Task: estimate the LDA result for ZnGaAlSe4 (I-4).
Answer: electron effective mass m* 0.15 mₑ